Calculated properties

[r2SCAN] Sn2Ag15Ba2 (No. 166): nearest-neighbour Ag–Ag distance = 2.82 Å, nearest-neighbour Sn–Sn distance = 2.83 Å, dNN(Ba–Ag) = 3.47 Å